Computed values

Calculations on oxide argyrodite Li6O(PO4)Br with at 532 nm, r2SCAN carried to HSE06's gap by Miller's rule yield a d_max (all polarizations parallel, 532 nm) of 0.16 pm/V, an orientationally averaged second-order non-linear coefficient d for a 532 nm pump of 0.12 pm/V, a squared phase-matched non-linear coefficient over refractive index cubed at 532 nm of 0.00 pm²/V² and a max. d_eff (phase-matched, λ = 532 nm) of 0.00 pm/V.